According to GGA-PBEsol, PbInN (space group P4/nmm, #129) (remark: without LO-TO splitting) has a highest-frequency Γ mode without LO–TO splitting of 517 1/cm.

At the HSE06+D3 level, Sn3ZnO4 (space group Amm2) (-1% biaxial strain in the (001) plane) shows a V/N of 17.1 A^3/atom.

At the r²SCAN level, Li$_2$MgCdAs$_2$ (space group P$\bar{4}$m2, #115) shows a calculated minimum direct band gap of 1.355 eV.

At the r²SCAN level, ScInCdAl (space group Pmmm, #47) shows a mass per unit volume of 6.144 g/cm³, a mean distance to the closest neighbouring atom of 3.042 Å, a lattice parameter a of 4.271 Å, a lattice parameter b of 4.333 Å, a c-axis lattice parameter of 4.369 Å and a mean distance d$_{avg}$ of the 12 nearest atoms from the Cd site of 3.058 Å.